Compound & Space group & Case & Method & Valence band maximum below the vacuum level [eV] \\
\hline
orthorhombic GaInPAs & Pmm2 & (100) surface plane, thickness t = 10.1 Å & PBEsol & 4.95 \\
Pb5S4Se & I4/m & (100) surface, 9.4 Å film & PBEsol & 4.53 \\
monoclinic CrLa2O6 & C2/c & (001) surface plane, thickness t = 12.0 Å & optB88-vdW & 5.25 \\
monoclinic NbTeI3 & P2/c & 2D slab, 1L & HSE06+D3(BJ) & 5.73 \\
KYO2 & P63/mmc & (11-20) surface, 5.1 Å film & r2SCAN & 3.17 \\
tetragonal ordered Ga0.2Al0.8N & I-4 & (100) surface plane, thickness t = 7.0 Å & r2SCAN & 5.86 \\
BeK2Rb2As2 & - & (11-20)-oriented slab, ~8 Å thick, indexed on the ordered crystal's axes & SOGGA & 2.66 \\
Mg2Zn3S4Se & I-4m2 & (100) surface, 7.8 Å film & PBEsol & 5.98 \\